First-principles data

According to HSE06, Sb on Si's site next to interstitial Si in diamond cubic Si (Fd-3m) (charge 0, spin 1/2, about Cs symmetry, nucleus: Si with 4 Si at 2.33 to 2.36 Å, 5.25 Å from the atom with the most spin, mean of 2 alike) has a ∫(ρ↑ − ρ↓) dV over the atom's Voronoi cell of 0.015 electrons, a s-projected spin magnetization within the atom's PAW sphere of 0.002 electrons and a p contribution to the site's PAW-sphere spin magnetisation of 0.005 electrons. According to DD-PBE0 on HSE06 geometries, the V_C defect in 3C-SiC (3C polytype, charge +1, spin 1/2, about Cs symmetry, nucleus: Si with 3 C at 1.86 to 1.90 Å, 3.04 Å from the atom with the most spin) has a ∫(ρ↑ − ρ↓) dV over the atom's Voronoi cell of 0.142 electrons.